First-principles data

RbAsF₆ (space group R-3, rhombohedral), at the lattice parameters of KAsF₆ by GGA-PBE → GH 8.69 GPa, Young's modulus (Voigt–Reuss–Hill average) 22.64 GPa, C11 31.84 GPa, C12 11.21 GPa, C13 9.07 GPa
B1 PbS by GGA-PBEsol → GH 33.21 GPa, Young's modulus (Voigt–Reuss–Hill average) 84.11 GPa, C11 148.9 GPa, C12 15.55 GPa, C44 19.98 GPa; vs experiment: shear modulus = 31.9 GPa (galena, 298 K, isotropic average), Young's modulus = 68.95 GPa (polycrystal, PECS sintered, resonant ultrasound spectroscopy), C11 = 127 GPa (rock salt, 300 K), C12 = 29.8 GPa (galena, single crystal, 298 K), C44 = 25 GPa (galena, single crystal, 298 K)
Ga₂W (space group P6₃/mmc, hexagonal) by MACE-MPA-0 (machine-learned potential) → GH 30.94 GPa, Young's modulus (Voigt–Reuss–Hill average) 86.17 GPa, C11 140.7 GPa, C12 120.5 GPa, C13 126.7 GPa, C33 202.1 GPa
LuYO₃ (space group P3m1, trigonal) by SevenNet-l3i5+D3(BJ) (machine-learned potential) → GH 42.95 GPa, Young's modulus (Voigt–Reuss–Hill average) 117.5 GPa, C11 258.9 GPa, C12 155.8 GPa, C13 99.60 GPa, C33 167.3 GPa
Mo (space group Im-3m) by MACE-MPA-0 (machine-learned potential) → GH 109.4 GPa, Young's modulus (Voigt–Reuss–Hill average) 293.5 GPa, C11 515.8 GPa, C12 202.8 GPa, C44 85.86 GPa, νH 0.341; vs experiment: shear modulus = 123 GPa (bcc), Young's modulus = 324 GPa (bcc, 298 K), C11 = 459 GPa (single crystal, 298 K), C12 = 176 GPa (bcc), C44 = 109.2 GPa (bcc, 298 K), Poisson's ratio = 0.307
WZrHf₂N₄ (space group Cmmm, orthorhombic) by PET-OMat-S (machine-learned potential) → GH 103.0 GPa, Young's modulus (Voigt–Reuss–Hill average) 275.4 GPa, νH 0.337, polycrystalline P-wave velocity 5.774 km s⁻¹, polycrystalline transverse sound velocity 2.863 km s⁻¹, Debye temperature ΘD from the average sound velocity 425.5 K
In₃Co (space group P6₃/mmc, hexagonal) by GGA-PBEsol → GH 5.44 GPa, Young's modulus (Voigt–Reuss–Hill average) 15.74 GPa, C11 46.39 GPa, C12 44.67 GPa, C13 41.31 GPa, C33 145.5 GPa
Al₄P₃As (space group Pm, monoclinic) by PET-OMat-S (machine-learned potential) → GH 44.75 GPa, Young's modulus (Voigt–Reuss–Hill average) 112.9 GPa, highest phonon frequency at q = 0 for the cell used in the calculation 431.7 1/cm, energy relative to the ordered Amm2 structure -0.681 meV per atom
VPdSi₂ (space group Pmc2₁, orthorhombic) by PET-OMat-S (machine-learned potential) → GH 63.04 GPa, Young's modulus (Voigt–Reuss–Hill average) 165.7 GPa, νH 0.314, polycrystalline P-wave velocity 6.155 km s⁻¹, polycrystalline transverse sound velocity 3.204 km s⁻¹, Debye temperature ΘD from the average sound velocity 438.4 K
MgBe₃O₄ (space group Amm2, orthorhombic) by MACE-MPA-0 (machine-learned potential) → GH 67.64 GPa, Young's modulus (Voigt–Reuss–Hill average) 177.3 GPa, νH 0.311, polycrystalline P-wave velocity 9.402 km s⁻¹, polycrystalline transverse sound velocity 4.926 km s⁻¹, Debye temperature ΘD from the average sound velocity 801.0 K
Hf₃Sn₃P₅N₃ (space group P-6, hexagonal) by MACE-MPA-0 (machine-learned potential) → GH 20.05 GPa, Young's modulus (Voigt–Reuss–Hill average) 54.61 GPa, C11 85.78 GPa, C12 51.95 GPa, C13 48.76 GPa, C33 129.2 GPa
Mo₂W₅ (space group Fmmm, orthorhombic) by EAM (force field) → GH 148.6 GPa, Young's modulus (Voigt–Reuss–Hill average) 382.3 GPa
Hg2SSe (space group Cc) by PET-OMat-S+D3(BJ) (machine-learned potential) → GH 12.89 GPa, Young's modulus (Voigt–Reuss–Hill average) 35.58 GPa, highest phonon frequency at q = 0 for the cell used in the calculation 261.8 1/cm, energy relative to the ordered Pmc21 structure 2.029 meV per atom, νH 0.380, polycrystalline P-wave velocity 2.948 km s⁻¹
GaAlCu₂O₄ (space group P-3m1, trigonal) by MACE-MPA-0 (machine-learned potential) → GH 64.24 GPa, Young's modulus (Voigt–Reuss–Hill average) 168.8 GPa, C11 232.9 GPa, C12 79.46 GPa, C13 86.84 GPa, C33 445.0 GPa
InScO₃ (space group R32, rhombohedral), R32-type order, 88% pairs of dissimilar atoms by MACE-MPA-0 (machine-learned potential) → GH 69.76 GPa, Young's modulus (Voigt–Reuss–Hill average) 183.2 GPa, highest phonon frequency at q = 0 for the cell used in the calculation 623.0 1/cm, energy relative to the ordered R3c structure 3.693 meV per atom
Ni₂Co₂GeSi (space group P-6m2, hexagonal) by MACE-MPA-0 (machine-learned potential) → GH 60.57 GPa, Young's modulus (Voigt–Reuss–Hill average) 165.7 GPa, C11 309.4 GPa, C12 221.1 GPa, C13 117.7 GPa, C33 349.9 GPa
Se₃As₂S₁₁ (space group P-1, triclinic) by PET-OMat-S+D3(BJ) (machine-learned potential) → GH 12.05 GPa, Young's modulus (Voigt–Reuss–Hill average) 30.61 GPa, νH 0.271
YAlO3 (space group R32) by MACE-MPA-0+D3(BJ) (machine-learned potential) → GH 78.51 GPa, Young's modulus (Voigt–Reuss–Hill average) 205.8 GPa, C11 317.8 GPa, C12 145.2 GPa, C13 122.2 GPa, C33 238.1 GPa
Ba3Au2O6 (space group I4/mmm) by MACE-MPA-0 (machine-learned potential) → GH 27.01 GPa, Young's modulus (Voigt–Reuss–Hill average) 72.81 GPa, C11 126.4 GPa, C12 73.89 GPa, C13 58.89 GPa, C33 94.88 GPa
NbScSr₂O₆ (space group P4/mmm, tetragonal) by SevenNet-0 (machine-learned potential) → GH 77.26 GPa, Young's modulus (Voigt–Reuss–Hill average) 196.9 GPa, C11 296.9 GPa, C12 77.94 GPa, C13 74.85 GPa, C33 262.9 GPa
HfTi2NbN4 (space group P2/m) by PET-OMat-S (machine-learned potential) → GH 135.9 GPa, Young's modulus (Voigt–Reuss–Hill average) 347.7 GPa, νH 0.280, polycrystalline P-wave velocity 7.286 km s⁻¹, polycrystalline transverse sound velocity 4.031 km s⁻¹, Debye temperature ΘD from the average sound velocity 610.5 K
TaTe₄ (space group P4/mcc, tetragonal) by GGA-PBEsol → GH 20.74 GPa, Young's modulus (Voigt–Reuss–Hill average) 52.84 GPa, C11 85.27 GPa, C12 21.00 GPa, C13 11.10 GPa, C33 93.10 GPa
Au₂Th (space group P6/mmm, hexagonal), P = 3 GPa by MACE-MPA-0 (machine-learned potential) → GH 35.72 GPa, Young's modulus (Voigt–Reuss–Hill average) 98.79 GPa, C11 226.9 GPa, C12 149.9 GPa, C13 97.23 GPa, C33 163.7 GPa
Zr₃Y (space group Pm-3m, cubic) by MACE-MPA-0 (machine-learned potential) → GH 32.17 GPa, Young's modulus (Voigt–Reuss–Hill average) 84.30 GPa, C11 97.92 GPa, C12 62.12 GPa, C44 47.61 GPa, νH 0.310
Sn₂K₂CS (space group P3m1, trigonal) by PET-MAD-S 1.6 (machine-learned potential) → GH 18.35 GPa, Young's modulus (Voigt–Reuss–Hill average) 46.46 GPa, C11 80.30 GPa, C12 17.20 GPa, C13 11.06 GPa, C33 62.05 GPa
CuMgF₃ (space group P2/m, monoclinic) by PET-MAD-S 1.6 (machine-learned potential) → GH 25.81 GPa, Young's modulus (Voigt–Reuss–Hill average) 67.44 GPa, νH 0.306, polycrystalline P-wave velocity 4.855 km s⁻¹, polycrystalline transverse sound velocity 2.565 km s⁻¹, Debye temperature ΘD from the average sound velocity 370.2 K
Al₆PAs₂Sb₃ (space group P3m1, trigonal) by r²SCAN → GH 38.02 GPa, Young's modulus (Voigt–Reuss–Hill average) 95.50 GPa, C11 121.1 GPa, C12 38.67 GPa, C13 33.24 GPa
cubic PbRbI₃ by PBE+SOC → GH 5.97 GPa, Young's modulus (Voigt–Reuss–Hill average) 15.75 GPa, C11 34.53 GPa, C12 4.41 GPa, C44 2.85 GPa
Zn₃LaSi₂ (space group P6/mmm, hexagonal) by PET-MAD-S 1.6 (machine-learned potential) → GH 27.84 GPa, Young's modulus (Voigt–Reuss–Hill average) 75.38 GPa, C11 125.7 GPa, C12 64.94 GPa, C13 61.64 GPa, C33 147.8 GPa
CdSn₂SeTe₂ (space group P3m1, trigonal) by GGA-PBEsol → GH 20.97 GPa, Young's modulus (Voigt–Reuss–Hill average) 55.54 GPa, C11 81.53 GPa, C12 35.58 GPa, C13 43.06 GPa, C33 68.36 GPa
Hg₄SeTe₃ (space group R-3m, rhombohedral) by PET-OMAD-S (machine-learned potential) → GH 18.14 GPa, Young's modulus (Voigt–Reuss–Hill average) 49.38 GPa, C11 82.67 GPa, C12 46.42 GPa, C13 50.41 GPa, C33 73.71 GPa
In3AlAs3Bi (space group Amm2) by PET-OMat-S (machine-learned potential) → GH 21.56 GPa, Young's modulus (Voigt–Reuss–Hill average) 55.71 GPa, νH 0.292, polycrystalline P-wave velocity 3.652 km s⁻¹, polycrystalline transverse sound velocity 1.981 km s⁻¹, Debye temperature ΘD from the average sound velocity 210.8 K